At the VASP (PBE) level, Ga-containing Si(001) at −1% strain in equilibrium with a reservoir of As at Δμ = −0.1 eV shows a surface free energy γ<sub>s</sub> of 0.399 J m-2, a chemical potential Δμ at clearing of -0.885 eV, a mean value of the surface stress of 1.69 N/m, a distance to the nearest phase boundary of 0.78 eV and an energy change upon segregation ΔE<sub>seg</sub> of -0.528 eV.